According to r²SCAN, Y3CuGeSe7 (space group P63) has a Frohlich mass (hole) of 0.89 mₑ and an electron effective mass in the Fröhlich model of 0.48 mₑ.
At the r2SCAN+U level, Sr3YCoO6 (space group R-3c) shows a centroid of the Sr-projected phonon DOS of 150 1/cm, a centroid of the Y-projected phonon DOS of 217 1/cm, a centroid of the Co-projected phonon DOS of 312 1/cm and a centroid of the O-projected phonon DOS of 394 1/cm.